First-principles data

- non-crystalline InGaZnO4, O atom (bonded to 1 In, 1 Ga and 2 Zn; 2.97 Å from the defect) at interstitial H (charge -1; as H on metal; nearest metals Ga at 1.7 Å, Zn at 1.7 Å, Ga at 3.0 Å, In at 3.3 Å and Ga at 3.4 Å): r²SCAN (remark: such values missed their lab check; a learned potential made the glass; the structure isn't a minimum in HSE06; usually not the lowest form at this charge) quadrupole coupling C_Q of ¹⁷O -2.87 MHz, field-gradient asymmetry η 0.70